Simulation summary

- o-HfO2 in #29, Ti at the Hf position complexed with Zr at the Hf position, charge -1, spin 1/2, about C1 symmetry, nucleus: O with 2 Hf at 2.01 to 2.10 Å and 1 Ti at 2.11 Å, 2.11 Å from the atom with the most spin: HSE (remark: the electron may be partly the host's own) ¹⁷O Fermi contact term 3.09 MHz, anisotropic part b of the ¹⁷O hyperfine interaction (A∥ = a_iso + 2b) -1.44 MHz, ¹⁷O CQ 1.80 MHz, nuclear quadrupole coupling asymmetry η 0.65, spin-up minus spin-down electron count in the atom's Voronoi cell 0.011 electrons, p-orbital spin population in the atom's PAW sphere -0.002 electrons